According to HSE06 hybrid DFT, Rh substituting for Ti (RhTi) (site 1 of 2) in gamma-Ti3O5 (1 of 12 replaced) (remark: doubtful: the cell isn't fully relaxed) has a substitution energy E_sub of 4.96 eV.
According to r2SCAN meta-GGA, a WCo2Al(110) slab (#123) (slab thickness = 7.6 Å) has a γ_surf of 3.06 J m⁻².